Simulation summary

## AgVO3 [Cm]
DFT-PBEsol results
average distance from the Ag site to its 4 nearest neighbors: 2.265 Å

## MgAg2SnSe3Te [Cm]
DFT-r2SCAN results
average distance from the Ag site to its 4 nearest neighbors: 2.682 Å

## monoclinic Ag2 Cd1 Ge1 S1 Se1 Te2 [Cm, monoclinic]
DFT-r2SCAN results
average distance from the Ag site to its 4 nearest neighbors: 2.685 Å